PBE0 run on CsNb2HO5 (I41md) finished: net magnetic moment = 0.00 μB/atom
r²SCAN run on Sr2TiO3(TeO3) (R3) finished: net magnetic moment = 0.00 μB/atom
r²SCAN run on YPbO2Cl (I4mm) finished: volume = 19.5 Å³/atom
r2SCAN+rVV10 run on AlAuTi (P6_3/mmc) finished: field gradient Vzz at Al = 3.24 10²¹ V/m², asymmetry η of the gradient at Al = 0.01, frequency of ²⁷Al's highest NQR line = 3.45 MHz
r²SCAN run on Li2ZnSi (F-43m) finished: computed band gap = 0.40 eV
HSE run on UO2Br2 (Cmmm) finished: computed band gap = 2.98 eV
r²SCAN run on Sb2AsO8P (P2_1/m) finished: computed band gap = 4.11 eV
r²SCAN run on PtK2As2S6 (P-3) finished: static dielectric constant = 9.9
r2SCAN with spin-orbit coupling run on PbSe (Cmcm) finished: inversion energy by r2SCAN (negative if inverted) = 1.76 eV
r²SCAN run on Nb2Hg2O6Se (I-42d) finished: computed band gap = 2.24 eV
HSE run on tetragonal ZrSrO3 (I4/mcm) finished: computed least direct gap = 5.29 eV
r²SCAN run on L12 InZr3 finished: share of sunlight that a flat surface absorbs = 38 %, plasmonic quality −ε1/ε2 at 532 nm = 0.15, reflectance at 532 nm = 56 %, transmittance of daylight through a film 10 nm thick = 21 %, contrast of the reflectance between polarisations at 532 nm = 0 points